DFT results

| compound | space group | system | functional | remark | electronic DOS in a window of about ±0.4 eV centered on the Fermi energy [states/eV per atom] |
|---|---|---|---|---|---|
| Ti3Cu3O | No. 227 | S dopant on an O site (S(O)), 1 in 4 | r2SCAN | doubtful: the average over energy may be far from the value at the Fermi level itself, and can even change the other way | 0.862 |